DFT results

PBEsol+DMFT gives NbZrHfTe6 (P3m1, #156) a highest long-lived on-site d-electron moment in the paramagnetic (PM) phase of 0.324 μB, a maximum instantaneous local moment of a d shell of 1.803 μB and a quasiparticle mass enhancement of 1.148.

AM05 gives Pb4CdS2Se3 (Imm2, #44) (remark: doubtful) a hole eff. mass (directional harmonic avg.) of 0.708 m₀.

SG4 predicts that Zn2Be2TeS3 (Pm, #6) has a conduction-band effective mass of 0.32 m₀.

r²SCAN gives Ni3V2O8 (P-1) a magnetization M of 0.31 Bohr magnetons per atom.

r2SCAN+rVV10 predicts that SnPbZnMgS4 (P2/m, #10) (+2.4% uniaxial strain along [010], other dimensions held) (remark: doubtful: the gap is so narrow that the bands may be crossed or inverted) has a computed bandgap of 0.14 eV.

HSE03 predicts that Cu3Rh2 (R-3m, #166) (+0.5% biaxial strain in the (0001) plane) has an average volume per atom of 12.9 Å³ per atom.

PET-OMat-S+D3(BJ) (machine-learned potential) gives Ga2TeS (P63mc) (at 2 GPa) an average volume per atom of 24.2 Å³ per atom.

MACE-MPA-0 (machine-learned potential) predicts that MnHfSc2 (P4/mmm, #123) has a lowest optical phonon frequency at Γ (imaginary shown as negative) of 78.48 1/cm.

PET-OMAD-S (machine-learned potential) gives PbGeSi4 (P3m1) an elastic constant C44 of 26.11 GPa, a Poisson's ratio ν_H in the Hill approximation of 0.292, a longitudinal wave velocity of the polycrystalline aggregate of 4.836 km/s, a transverse wave speed c_T in a polycrystalline solid of 2.623 km/s and a Θ_D (elastic) of 305.3 K.

GGA-PBEsol predicts that Ac4N2S3 (C2/m, #12) has a conduction-band effective mass of 0.92 m₀.

GGA-PBEsol predicts that CaSr2BaTe4 (P2/m, #10) has a lowest optical phonon frequency at Γ (imaginary shown as negative) of 45.38 1/cm, a relative permittivity ε_r (electronic contribution, averaged over directions) of 6.426, a lattice thermal conductivity (κ_xx + κ_yy + κ_zz)/3 at room temperature of 4.138 W/m-K, an orientation-averaged phonon thermal conductivity at room temperature for isotopically pure material of 4.193 W/m-K and a direction-averaged n(0) of 2.535.

HSE gives AuZrGe (P-6m2, #187) a near-Fermi-level density of states (DOS, window half-width ≈ 0.4 eV) of 0.364 states/eV per atom, an arithmetic mean of the Voigt and Reuss shear moduli of 48.60 GPa, a Hill-averaged Young's modulus of 130.4 GPa, an elastic constant C11 of 213.7 GPa, an elastic constant C12 of 150.8 GPa and an elastic constant C13 of 89.22 GPa.

GGA-PBEsol predicts that Zn3PtY3Si2 (P-62m, #189) has an elastic constant C33 of 159.1 GPa, an elastic constant C44 of 85.16 GPa, a Poisson's ratio ν_H in the Hill approximation of 0.268, a longitudinal wave velocity of the polycrystalline aggregate of 4.934 km/s, a transverse wave speed c_T in a polycrystalline solid of 2.777 km/s and a Θ_D (elastic) of 347.1 K.

MACE-MPA-0 (machine-learned potential) predicts that GaBiO3 (Cm, #8) (+1% biaxial strain in the (001) plane) has an average volume per atom of 14.0 Å³ per atom.

r²SCAN predicts that Zn2Cd2Mg2SO5 (C2, #5) has an average volume per atom of 14.5 Å³ per atom.

HSE gives Al2Ga2ScN5 (R3m, #160) (-1% biaxial strain in the (0001) plane) an a of 3.157 Å, a lattice parameter c of 39.55 Å, a ρ of 4.500 g/cm³, a mean nearest-neighbour distance of 1.925 Å, a shortest N–neighbor distance in the first coordination shell of 1.884 Å and a longest N bond length in the first coordination shell of 2.122 Å.

r²SCAN gives La4GePTe2 (P2/m, #10) a near-Fermi-level density of states (DOS, window half-width ≈ 0.4 eV) of 0.327 states/eV per atom.

HSE predicts that Ga3InAs2Sb2 (R3m, #160) (+3% biaxial strain in the (11-20) plane) has an average volume per atom of 28.6 Å³ per atom.

MACE-MPA-0 (machine-learned potential) gives MgBa2As2 (Cmc21, #36) an enthalpy of formation of -1.03 eV per atom.

optB88-vdW predicts that MnP-type palladium monosilicide (-3% biaxial strain in the (001) plane) has a near-Fermi-level density of states (DOS, window half-width ≈ 0.2 eV) of 0.293 states/eV per atom, a strain energy E_s of 16.23 meV/atom and an average in-plane stress (tensile positive) of -5.789 GPa.

AM05+SOC predicts that NbNiCu (I4mm) has a near-Fermi-level density of states (DOS, window half-width ≈ 0.2 eV) of 0.525 states/eV per atom.

PBEsol+D3(BJ)-ATM+SOC predicts that AlGaBeTe4 (I-4, #82) has an average volume per atom of 26.9 Å³ per atom.

r²SCAN gives VB2 (vanadium diboride) (R-3m, #166) a near-Fermi-level density of states (DOS, window half-width ≈ 0.2 eV) of 0.183 states/eV per atom.

r²SCAN predicts that Ti2HfScC4 (P2/m, #10) has a ρ of 6.741 g/cm³, a mean nearest-neighbour distance of 2.218 Å, an a of 5.495 Å, a b-axis length of 3.172 Å, a lattice parameter c of 5.503 Å and a cell angle beta (conventional cell) of 109.5 °.

PET-OMat-S (machine-learned potential) gives Ir6Zn3ZrAl2 (Immm) (-0.75% biaxial strain in the (100) plane) (remark: without LO-TO splitting) a highest-frequency Γ mode without LO–TO splitting of 327 1/cm.

GGA-PBEsol gives MgLiCsTe2 (C2/m, #12) a conduction-band effective mass of 0.24 m₀.

rVV10 gives Ga2Al2TeSSe4 (Pm, #6) an enthalpy of formation of -0.63 eV per atom.

r²SCAN predicts that RhCo3 (Pm-3m, #221) (on the lattice of Ir3Rh) has a magnetization M of 1.81 Bohr magnetons per atom.

PET-OMAD-S (machine-learned potential) gives Cu3Ti (P4/mmm, #123) an average volume per atom of 12.4 Å³ per atom.

GGA-PBEsol predicts that Hg7S2Se3Te2 (R3m) has an average volume per atom of 29.4 Å³ per atom.

r2SCAN+D3(BJ) predicts that GaPSiSe (P3m1, #156) has an average volume per atom of 22.3 Å³ per atom.

GGA-PBEsol predicts that Ti5Ta (P-62m) (remark: without LO-TO splitting) has a highest-frequency Γ mode without LO–TO splitting of 274 1/cm.